Computed values

crystal & symmetry & method & calculated E$_{gap}$ [eV] \\
\hline
In$_4$GaAlNP$_5$ & #8 & PBEsol & 0.00 \\
yttrium orthoaluminate & No. 155 & HSE06 & 5.87 \\